Simulation summary

Crystal & Symmetry & System & Theory & Remark & Surface formation energy [J/m²] \\
\hline
orthorhombic MoPt$_3$(110) surface & Pmmm, No. 47 & 9.0 Å thick & r2SCAN & - & 1.90 \\
monoclinic ordered In$_{0.4}$Al$_{0.6}$P$_{0.6}$As$_{0.4}$(010) surface & Cm, No. 8 & 4.0 Å thick & r2SCAN & - & 0.64 \\
Sc3RhPd2Ga3 & P-62m & (10-10) surface, 6.3 Å film & SevenNet-0 (machine-learned potential) & - & 1.31 \\
monoclinic Ca$_2$ZrSnS$_6$(010) surface & P2$_1$/c, No. 14 & 10.5 Å thick & PBEsol & - & 0.59 \\
triclinic Au$_3$GeSb(100) surface & P$\bar{1}$, No. 2 & 8.5 Å thick & MS-PBEl & doubtful: it includes the strain energy of another functional's geometry & 0.50 \\
tetragonal Sc$_2$PdCu$_2$(100) surface & P4/mbm, No. 127 & 13.7 Å thick & r2SCAN & - & 1.41 \\
tetragonal ZrNi$_2$Si$_2$(100) surface & P4/nmm, No. 129 & 3.8 Å thick & PBEsol & - & 2.09 \\
hexagonal UHg$_2$(11$\bar{2}$0) surface & P6/mmm, No. 191 & 10.1 Å thick & HSEsol & doubtful: it includes the strain energy of another functional's geometry & 1.05 \\
monoclinic Hf$_4$NiGe$_4$(110) surface & C2/m, No. 12 & 3.5 Å thick & HSE06 & doubtful: it includes the strain energy of another functional's geometry & 2.08 \\
cubic HfCoNiGa(110) surface & F$\bar{4}$3m, No. 216 & 6.3 Å thick & HSE06 & doubtful: it includes the strain energy of another functional's geometry & 2.14 \\
monoclinic AuCu$_2$In$_4$(100) surface & C2/m, No. 12 & 10.7 Å thick & r2SCAN & - & 0.95 \\
hexagonal LuScO$_3$ (lutetium scandium oxide) & P6$_3$/mmc, No. 194 & (11$\bar{2}$0) face, 3.5 Å thick & SevenNet-l3i5+D3(BJ) (machine-learned potential) & - & 1.31 \\
cubic FeSeS(001) surface & P2$_1$3, No. 198 & 8.3 Å thick & LDA & doubtful: it includes the strain energy of another functional's geometry & 1.41 \\
tetragonal CrCu$_8$(100) surface & I4/mmm, No. 139 & 7.6 Å thick & PET-OMat-S (machine-learned potential) & - & 1.67 \\
orthorhombic BeZnS$_2$(010) surface & Pmn2$_1$, No. 31 & 21.7 Å thick & HSE12s & doubtful: it includes the strain energy of another functional's geometry & 0.56 \\
NaLiZnSe2 & C2/m & (110) surface, 11.4 Å film & PET-MAD-S 1.6 (machine-learned potential) & - & 0.52 \\
orthorhombic VCr(110) surface & Imma, No. 74 & 4.7 Å thick & PET-OMat-S (machine-learned potential) & - & 3.03 \\
tetragonal Ta$_3$TiVC$_5$(110) surface & I4mm, No. 107 & 6.6 Å thick & r2SCAN & - & 1.59 \\
monoclinic PtTe$_5$(100) surface & P2/m, No. 10 & 5.1 Å thick & HISS & doubtful: it includes the strain energy of another functional's geometry & 0.37 \\
hexagonal NiWP$_2$(10$\bar{1}$0) surface & P6$_3$/mmc, No. 194 & 14.4 Å thick & r2SCAN & - & 1.88 \\
monoclinic Co$_2$Pt$_2$NiAl(010) surface & C2/m, No. 12 & 5.5 Å thick & r2SCAN+rVV10 & doubtful: it includes the strain energy of another functional's geometry & 2.35 \\
ScPtNiGa & P63mc & (10-10) surface, 14.4 Å film & SOGGA & doubtful: it includes the strain energy of another functional's geometry & 2.18 \\
hexagonal LiPrGe(10$\bar{1}$0) surface & P$\bar{6}$2m, No. 189 & 6.2 Å thick & PET-OMat-S (machine-learned potential) & - & 0.98 \\
BaCu2Al & R-3m & (10-10) surface, 7.4 Å film & r2SCAN & - & 1.07 \\
monoclinic FeNb$_2$O$_6$ (ferrous niobate) & C2/m, No. 12 & (001) face, 6.0 Å thick & HSE06 & - & 0.92 \\
orthorhombic ZrRhGe(010) surface & Pnma, No. 62 & 4.0 Å thick & PBEsol & - & 2.11 \\
trigonal LaLuO$_3$ (lanthanum lutetium oxide) & P3m1, No. 156 & (11$\bar{2}$0) face, 7.5 Å thick & AM05 & - & 1.14 \\
cubic TiW$_3$(110) surface & Fm$\bar{3}$m, No. 225 & 6.7 Å thick & PBEsol & - & 3.21 \\
orthorhombic BaBi$_5$(100) surface & Immm, No. 71 & 7.6 Å thick & HSE06 & doubtful: it includes the strain energy of another functional's geometry & 0.37 \\
orthorhombic InGa$_2$N$_2$As(010) surface & Imm2, No. 44 & 7.3 Å thick & HSE06 & - & 0.79 \\
triclinic Ag$_4$Al$_5$(100) surface & P$\bar{1}$, No. 2 & 12.1 Å thick & EAM (force field) & - & 1.15 \\
orthorhombic In$_2$BPAs$_2$(100) surface & Imm2, No. 44 & 7.6 Å thick & r2SCAN & - & 0.36 \\